With r2SCAN+D3(BJ), we obtain for a nanosheet of monoclinic PdSnSe4 (space group C2/m) (1 ML) an electron affinity of 5.21 eV.
Calculations on the (100) surface of AgTaO3 (space group P4/mbm) (5.5 Å film) with LDA yield an electron affinity of 4.18 eV.
With r2SCAN, we obtain for monoclinic Ga5P4Sb(010) (space group Cm) (t_film = 5.9 Å) an electron affinity of 4.88 eV.
With mTASK, we obtain for the (001) surface of MgS2 (space group Pa-3) (6.1 Å film) an electron affinity of 1.96 eV.
Calculations on As substituting for O (next to 2 Ge and 1 Pd) in a sheet of Pd2GeO6 (1 in 30) with PBEsol (remark: doubtful) yield an electron affinity of 6.48 eV.
Calculations on triclinic Cd2CuP2O8(001) (space group P-1) (t_film = 6.5 Å) with r2SCAN+D3(BJ)-ATM yield an electron affinity of 5.05 eV.
With HSE12+SOC, we obtain for the (010) surface of BiSO3F (space group P21/m) (7.1 Å film) an electron affinity of 3.60 eV.
With r2SCAN, we obtain for the (11-20) surface of Y2NiZnO6 (space group R-3) (5.4 Å film) an electron affinity of 5.71 eV.
Calculations on trigonal LaAuZnAs2(11-20) (space group P3m1) (t_film = 4.3 Å) with vdW-DF3-opt1 yield an electron affinity of 3.18 eV.
Calculations on a nanosheet of CuC4N2H4Cl2 with WC yield an electron affinity of 4.87 eV.
Calculations on monoclinic Ga2Al2PSb3(010) (space group Cm) (t_film = 6.3 Å) with PBEsol yield an electron affinity of 4.77 eV.
Calculations on orthorhombic YbCeSe3(100) (space group Cmcm) (t_film = 4.0 Å) with BEEF-vdW (remark: 4f levels left out) yield an electron affinity of 5.57 eV.
With r2SCAN, we obtain for a nanosheet of Hf2S3Se an electron affinity of 5.00 eV.
With HSE06, we obtain for tetragonal Pb5S3Se2(110) (space group I4/mmm) (t_film = 6.0 Å) an electron affinity of 2.66 eV.
Calculations on tetragonal Mg2HgZnS4(100) (space group I-42m) (t_film = 11.3 Å) with WC yield an electron affinity of 3.32 eV.
With vdW-DF-C09, we obtain for the (001) surface of LiInSi2O6 (space group C2/c) (10.1 Å film) an electron affinity of 4.55 eV.